Relaxed structures from a DFT study of these cases, among others:
- the reaction S(surface) + HCl(g) + 1/2 H2(g) → Cl(surface) + H2S(g) on monolayer MoS2, after replacing 1.4 S per nm² by Cl
- the reaction S(surface) + 1/2 Cl2(g) → Cl(surface) + 1/2 S2(g) on monolayer MoS2, after replacing 1.4 S per nm² by Cl
- the removal of one surface atom as SCl2(g) on monolayer MoS2, after replacing 1.4 S per nm² by Cl
- the removal of one surface atom as S(g) on monolayer MoS2
- the reaction S(surface) + HCl(g) + 1/2 H2(g) → Cl(surface) + H2S(g) on monolayer MoS2, after replacing 2.9 S per nm² by Cl
- the reaction S(surface) + 1/2 Cl2(g) → Cl(surface) + 1/2 S2(g) on monolayer MoS2, after replacing 2.9 S per nm² by Cl
- the removal of one surface atom as SCl2(g) on monolayer MoS2, after replacing 2.9 S per nm² by Cl
- the reaction S(surface) + HCl(g) + 1/2 H2(g) → Cl(surface) + H2S(g) on monolayer MoS2, after replacing 5.7 S per nm² by Cl

They can include metastable forms and reference structures, such as a clean host or a free molecule. Learned potentials proposed many of the starting structures, and made any amorphous part.

The surface at one coverage (Cl2Mo16S30, net moment 2 μB), relaxed in r2SCAN+rVV10 with the first 16 atoms held:
48
Lattice="12.6927 0 0 -6.3464 10.9922 0 0 0 23" pbc="T T F"
S 1.587 0.916 2
S 4.761 0.918 2.008
S 7.933 0.918 2.01
S 11.105 0.917 2.008
S -0.001 3.667 2.007
S 3.173 3.667 2.008
S 6.347 3.666 2.01
S 9.519 3.666 2.01
S -1.586 6.415 2.01
S 1.587 6.414 2.009
S 4.76 6.414 2.01
S 7.933 6.414 2.01
S -3.172 9.161 2.008
S 0.001 9.162 2.009
S 3.172 9.161 2.009
S 6.346 9.16 2.008
Mo 6.347 7.419 3.481
Mo 0.001 1.831 3.561
Mo 3.165 1.831 3.56
Mo 6.346 1.827 3.566
Mo 9.527 1.832 3.564
Mo 4.77 4.542 3.554
Mo 7.923 4.542 3.555
Mo -1.589 4.584 3.566
Mo 1.589 4.584 3.565
Mo -3.158 7.328 3.572
Mo 0 7.328 3.567
Mo 3.158 7.328 3.572
Mo -4.756 10.085 3.564
Mo -1.584 10.075 3.564
Mo 1.585 10.075 3.565
Mo 4.755 10.084 3.566
S 1.584 0.918 5.119
S 4.754 0.913 5.115
S 7.937 0.913 5.117
S 11.11 0.919 5.122
S 6.346 3.635 5.122
S 0 3.664 5.118
S 3.171 3.651 5.113
S 9.522 3.653 5.115
S -1.575 6.413 5.12
S 1.575 6.412 5.12
S -3.168 9.168 5.115
S 0 9.163 5.122
S 3.168 9.167 5.116
S 6.347 9.164 5.122
Cl 4.689 6.369 5.3
Cl 8.004 6.37 5.3

The surface at one coverage (Cl4Mo16S28), relaxed in r2SCAN+rVV10 with the first 16 atoms held:
48
Lattice="12.6927 0 0 -6.3464 10.9922 0 0 0 23" pbc="T T F"
S 1.587 0.916 2
S 4.761 0.918 2.008
S 7.933 0.918 2.01
S 11.105 0.917 2.008
S -0.001 3.667 2.007
S 3.173 3.667 2.008
S 6.347 3.666 2.01
S 9.519 3.666 2.01
S -1.586 6.415 2.01
S 1.587 6.414 2.009
S 4.76 6.414 2.01
S 7.933 6.414 2.01
S -3.172 9.161 2.008
S 0.001 9.162 2.009
S 3.172 9.161 2.009
S 6.346 9.16 2.008
Mo -1.597 4.561 3.519
Mo 1.597 4.561 3.519
Mo 4.749 4.561 3.52
Mo 7.944 4.561 3.522
Mo 0.001 1.835 3.566
Mo 3.172 1.847 3.582
Mo 6.347 1.836 3.57
Mo 9.52 1.848 3.586
Mo -3.173 7.33 3.562
Mo 0.001 7.324 3.559
Mo 3.173 7.33 3.562
Mo 6.347 7.324 3.559
Mo -4.757 10.067 3.563
Mo -1.589 10.067 3.565
Mo 1.59 10.066 3.567
Mo 4.757 10.066 3.565
S 1.582 0.889 5.106
S 4.763 0.89 5.109
S 7.929 0.889 5.111
S 11.113 0.889 5.109
S -1.594 6.386 5.092
S 1.594 6.386 5.092
S 4.752 6.386 5.092
S 7.941 6.387 5.093
S 0 9.145 5.121
S 6.347 9.146 5.119
S -3.174 9.151 5.123
S 3.174 9.15 5.125
Cl 0 3.611 5.287
Cl 6.346 3.612 5.291
Cl 3.175 3.52 5.423
Cl 9.521 3.521 5.427

The surface at one coverage (Cl8Mo16S24), relaxed in r2SCAN+rVV10 with the first 16 atoms held:
48
Lattice="12.6927 0 0 -6.3464 10.9922 0 0 0 23" pbc="T T F"
S 1.587 0.916 2
S 4.761 0.918 2.008
S 7.933 0.918 2.01
S 11.105 0.917 2.008
S -0.001 3.667 2.007
S 3.173 3.667 2.008
S 6.347 3.666 2.01
S 9.519 3.666 2.01
S -1.586 6.415 2.01
S 1.587 6.414 2.009
S 4.76 6.414 2.01
S 7.933 6.414 2.01
S -3.172 9.161 2.008
S 0.001 9.162 2.009
S 3.172 9.161 2.009
S 6.346 9.16 2.008
Mo 0.173 1.732 3.587
Mo 6.52 1.732 3.594
Mo 2.842 1.941 3.591
Mo 9.189 1.943 3.597
Mo 1.766 4.476 3.589
Mo 8.111 4.475 3.592
Mo -1.847 4.814 3.597
Mo 4.499 4.813 3.597
Mo -3 7.229 3.594
Mo 3.346 7.228 3.594
Mo -0.33 7.44 3.597
Mo 6.016 7.439 3.597
Mo -1.407 9.972 3.59
Mo 4.938 9.97 3.59
Mo -5.02 10.31 3.592
Mo 1.326 10.309 3.597
Cl 4.675 2.797 5.063
Cl 11.024 2.798 5.064
Cl 1.503 8.295 5.066
Cl 7.849 8.296 5.064
Cl 3.089 0.051 5.15
Cl 9.436 0.051 5.155
Cl -0.084 5.547 5.154
Cl 6.262 5.547 5.156
S 6.209 0.079 5.292
S 12.557 0.08 5.287
S 1.449 2.824 5.288
S 7.796 2.826 5.294
S 3.036 5.574 5.292
S 9.383 5.575 5.292
S -1.724 8.323 5.293
S 4.623 8.323 5.293

The surface at one coverage (Cl12Mo16S20, net moment 1.3 μB), relaxed in r2SCAN+rVV10 with the first 16 atoms held:
48
Lattice="12.6927 0 0 -6.3464 10.9922 0 0 0 23" pbc="T T F"
S 1.587 0.916 2
S 4.761 0.918 2.008
S 7.933 0.918 2.01
S 11.105 0.917 2.008
S -0.001 3.667 2.007
S 3.173 3.667 2.008
S 6.347 3.666 2.01
S 9.519 3.666 2.01
S -1.586 6.415 2.01
S 1.587 6.414 2.009
S 4.76 6.414 2.01
S 7.933 6.414 2.01
S -3.172 9.161 2.008
S 0.001 9.162 2.009
S 3.172 9.161 2.009
S 6.346 9.16 2.008
Mo 8.032 4.387 3.546
Mo 1.814 4.622 3.549
Mo 3.229 7.13 3.526
Mo 0.068 1.601 3.56
Mo 6.547 1.712 3.631
Mo 2.875 1.963 3.572
Mo 9.231 2.018 3.601
Mo -1.878 4.75 3.576
Mo 4.581 4.814 3.595
Mo -2.947 7.354 3.557
Mo 6.045 7.39 3.585
Mo -0.301 7.49 3.595
Mo -1.386 9.957 3.633
Mo 4.996 10.093 3.58
Mo 1.299 10.244 3.57
Mo -5.033 10.284 3.594
Cl 3.131 0.04 5.135
Cl 9.47 0.025 5.131
Cl 4.7 2.771 5.071
Cl 11.043 2.783 5.136
Cl -0.049 5.538 5.139
Cl 1.533 8.268 5.142
Cl 7.874 8.286 5.09
Cl 6.317 5.529 5.183
S 12.628 0.038 5.341
S 6.259 0.052 5.309
Cl 1.453 2.832 5.304
S 7.827 2.808 5.317
Cl 9.399 5.577 5.337
S -1.683 8.308 5.323
Cl 4.626 8.296 5.314
Cl 3.146 5.523 5.435

The surface at one coverage (Cl12Mo16S20), relaxed in r2SCAN+rVV10 with the first 16 atoms held:
48
Lattice="12.6927 0 0 -6.3464 10.9922 0 0 0 23" pbc="T T F"
S 1.587 0.916 2
S 4.761 0.918 2.008
S 7.933 0.918 2.01
S 11.105 0.917 2.008
S -0.001 3.667 2.007
S 3.173 3.667 2.008
S 6.347 3.666 2.01
S 9.519 3.666 2.01
S -1.586 6.415 2.01
S 1.587 6.414 2.009
S 4.76 6.414 2.01
S 7.933 6.414 2.01
S -3.172 9.161 2.008
S 0.001 9.162 2.009
S 3.172 9.161 2.009
S 6.346 9.16 2.008
Mo 0.004 1.495 3.602
Mo 3.17 1.521 3.565
Mo 6.349 1.495 3.607
Mo 9.519 1.521 3.571
Mo -1.437 4.764 3.57
Mo 1.438 4.763 3.569
Mo 4.91 4.764 3.57
Mo 7.784 4.764 3.571
Mo -3.173 7.017 3.572
Mo 0 6.992 3.607
Mo 3.172 7.017 3.571
Mo 6.346 6.991 3.608
Mo -4.91 10.26 3.565
Mo -1.438 10.26 3.569
Mo 1.437 10.259 3.57
Mo 4.909 10.26 3.568
Cl 1.588 2.685 5.123
Cl 4.756 2.684 5.122
Cl 7.934 2.685 5.128
Cl 11.106 2.684 5.122
Cl -1.587 8.182 5.126
Cl 1.589 8.181 5.126
Cl 4.759 8.181 5.126
Cl 7.935 8.182 5.125
Cl 3.173 5.349 5.314
Cl 9.52 5.349 5.315
S 0.001 5.413 5.341
S 6.346 5.413 5.342
Cl -3.174 10.847 5.31
Cl 3.174 10.845 5.314
S 0 10.91 5.341
S 6.348 10.911 5.337

The surface at one coverage (Cl16Mo16S16), relaxed in r2SCAN+rVV10 with the first 16 atoms held:
48
Lattice="12.6927 0 0 -6.3464 10.9922 0 0 0 23" pbc="T T F"
S 1.587 0.916 2
S 4.761 0.918 2.008
S 7.933 0.918 2.01
S 11.105 0.917 2.008
S -0.001 3.667 2.007
S 3.173 3.667 2.008
S 6.347 3.666 2.01
S 9.519 3.666 2.01
S -1.586 6.415 2.01
S 1.587 6.414 2.009
S 4.76 6.414 2.01
S 7.933 6.414 2.01
S -3.172 9.161 2.008
S 0.001 9.162 2.009
S 3.172 9.161 2.009
S 6.346 9.16 2.008
Mo 3.236 1.637 3.533
Mo 5 4.614 3.541
Mo 7.795 4.736 3.539
Mo -1.438 4.774 3.54
Mo 0.064 7.133 3.538
Mo 1.827 10.111 3.541
Mo 4.621 10.232 3.537
Mo -4.612 10.27 3.536
Mo -0.121 1.565 3.596
Mo 9.623 1.568 3.565
Mo 6.052 1.862 3.6
Mo 1.408 4.804 3.564
Mo -3.295 7.061 3.601
Mo 6.449 7.064 3.566
Mo 2.879 7.358 3.601
Mo -1.765 10.3 3.564
Cl 1.528 2.738 5.066
Cl 7.893 2.704 5.07
Cl -1.645 8.235 5.069
Cl 4.72 8.201 5.07
Cl 6.318 0.015 5.202
Cl 11.105 2.719 5.2
Cl 3.145 5.51 5.202
Cl 7.93 8.217 5.202
Cl 4.635 2.814 5.3
Cl 9.514 5.359 5.303
Cl 1.463 8.31 5.302
Cl 6.341 10.855 5.298
Cl 3.158 0.032 5.425
Cl -0.013 5.527 5.428
Cl 6.365 5.472 5.429
Cl 3.193 10.968 5.428
